a mean-field microkinetic model on rev-vdW-DF2 (worse than guessing on published processes) run on thermal atomic layer deposition of iridium on Ir(211) from alternating pulses of Ir(hfac)(CO)2 and N2H4, doses: 10 Pa for 2 s then 100 Pa for 10 s, with 5 s purges, hfac: hexafluoroacetylacetonate (remark: this model missed its lab check; every site acts as a step edge in the model; the precursor already loosens a ligand as it lands; the model has no sink for the precursor's carbon, so any that stays limits growth; self-limited growth) finished: net growth per cycle (GPC) of Ir at 400 °C = 4.1 atoms/nm²